amorphous SiO2 surface model (OH coverage = 4.1 nm⁻²), band of the bend of OH bonded to Si (mixed with the Si-O stretch of OH bonded to Si; motion of the slab's own bonds; the lower in wavenumber of 2 such; 5 modes per cell) at the reacting site before the step O-H* + HfCl4 → O-HfCl3* + HCl, 1.5 nm² per periodic cell | PBEsol (remark: not checked against measurements; one small patch, and a learned potential made the glass) | per-cell infrared absorption intensity for light polarized normal to the surface 160 km/mol